Simulation summary

Q: What does PBEsol give for a neutral Ge-on-Si antisite (site 3 of 6) in Si8CGe7 [Cm] (32-atom cell, from the pure elements)?
A: The ΔE_f is 0.12 eV.

Q: What does PBEsol give for Mn substituting for Sn in Sr2SnO4 (distrontium stannate) [P4_2/ncm] (1 in 4)?
A: The lattice parameter a is 5.600 Å, the c is 12.64 Å, the mean distance between the dopant and its 6 nearest neighbours is 1.910 Å and the relative variation of the volume per atom is -4.261 %.

Task: estimate the r²SCAN result for Mn substituting for Nb in NbPd2 [Immm] (1 in 9).
Answer: density of electronic states g(E) within roughly 0.4 eV on either side of the Fermi level 0.612 states/eV per atom, DOS spin polarization near E_F -0.32 %, total magnetic moment per cell 2.954 μ_B and largest local spin magnetic moment μ_spin 4.057 μ_B

Q: What does r²SCAN+D3(BJ)-ATM give for a (100)-oriented surface of In4AlPAs4 [I-4m2] (8.4 Å film)?
A: The E_vac − E_VBM is 5.24 eV.

Task: estimate the LDA result for a (001)-oriented surface of intermetallic TiCoAl [Cmcm] (10.0 Å film).
Answer: density of electronic states g(E) within roughly 0.2 eV on either side of the Fermi level 0.931 states/eV per atom

Q: What does vdW-DF2 give for a (110) film of FeCo5Al4 (about 8 Å thick, with Zn for the outermost Al) (remark: doubtful)?
A: The DOS spin polarization near E_F is -17.74 %.

Q: What does PBEsol+DMFT give for rubidium barium rhodium fluoride (RbBaRhF6) [F-43m]?
A: The largest persistent d-electron local moment in the paramagnet is 0.010 μ_B and the largest instantaneous d-electron local moment is 0.806 μ_B.

Task: estimate the LDA result for BaPbHfZrO6 [F-43m] (remark: doubtful: it includes the strain energy of another functional's geometry).
Answer: formation energy referenced to the Fm-3m phases of BaPbHf2O6 and BaPbZr2O6 -0.123 meV atom⁻¹

Q: What does PBEsol give for a (100)-oriented surface of intermetallic FeNi5Ga2 [I4/mmm] (3.7 Å film)?
A: The largest local spin magnetic moment μ_spin is 3.011 μ_B.

Q: What does PBEsol give for a (101)-oriented surface of intermetallic Ni2AuSn [I4/mmm] (13.2 Å film)?
A: The density of electronic states g(E) within roughly 0.2 eV on either side of the Fermi level is 0.584 states/eV per atom.

Task: estimate the HSE06 result for a neutral Cr antisite on the Co site in intermetallic Nb2Cr3Co [R-3m] (24-atom cell).
Answer: density of electronic states g(E) within roughly 0.4 eV on either side of the Fermi level 0.792 states/eV per atom

Q: What does BLYP give for a (100)-oriented surface of lanthanum zinc gallium germanide (LaZn2GaGe) [Imm2] (8.5 Å film) (remark: doubtful)?
A: The density of electronic states g(E) within roughly 0.2 eV on either side of the Fermi level is 0.473 states/eV per atom.

Q: What does r²SCAN give for intermetallic Cs5CuBi2 [R-3m]?
A: The ΔE_f is -0.43 eV atom⁻¹.

Task: estimate the r²SCAN result for a neutral Al vacancy (site 2 of 3) in lanthanum gold aluminum germanide (La2Au3Al4Ge) [P-4m2] (30-atom cell, from the pure elements).
Answer: ΔE_f 2.18 eV

Task: estimate the HSEsol result for intermetallic RbK2Bi [Fm-3m].
Answer: theoretical largest energy gap near the Fermi level 0.780 eV and theoretical gap between the highest occupied and lowest unoccupied levels 0.780 eV

Task: estimate the r²SCAN result for Hf substituting for Ta in intermetallic Ta2W3Mo2 [C2/m] (1 in 8).
Answer: density of electronic states g(E) within roughly 0.4 eV on either side of the Fermi level 0.561 states/eV per atom